Simulation summary

Crystal & Symmetry & System & Method & Remark & Result \\
\hline
amorphous InGaZnO4 of low density (4.75 g/cm³) & - & In atom (neighbours O at 2.09, 2.11, 2.12, 2.12 and 2.24 Å; nearest metal Zn at 2.98 Å), defect-free, quenched sample 2 & LAK ΔSCF on r²SCAN geometries & not checked against measurements; a learned potential made the glass & core-level In 3d binding-energy shift (relative to its element's mean in the defect-free film) 0.03 eV \\
bixbyite In2O3 & Ia-3 & As on In's site, charge +2, on the In site with 6 O at 2.18 Å, atom: In with 6 O at 2.10 to 2.35 Å, 3.3 Å from the defect & PBEsol ΔSCF on r²SCAN geometries & such values missed their lab check, which had only other elements & core-level In 3d binding-energy shift (relative to the same site in the perfect crystal) 0.81 eV; core-level In 3d binding-energy shift (relative to the mean over In's sites in the perfect crystal) 0.82 eV \\